Ti$_6$CrMn$_5$ (Cmmm) was studied in DFT-r2SCAN (remark: doubtful), where its a-axis length equals 4.309 Å, its lattice parameter b equals 12.92 Å, its c equals 6.096 Å, its mass per unit volume equals 6.008 g/cm3, its mean nearest-neighbour distance equals 2.607 Å and its average distance between Mn and its 8 nearest neighbours equals 2.642 Å.